Calculated properties

low-density amorphous InGaZnO4 (5.24 g/cm³), 24 In atoms, quenched structure 5, no defects / r2SCAN with semicore states (remark: such values missed their lab check, which had only other elements; a learned potential made the glass) / average magnitude of the ¹¹⁵In quadrupole coupling constant C_Q over all In atoms 237 MHz / average absolute ¹¹⁵In NQCC (C_Q) across the 17 sites bonded to 5 O atoms 227 MHz / average absolute ¹¹⁵In NQCC (C_Q) across the 6 sites bonded to 6 O atoms 247 MHz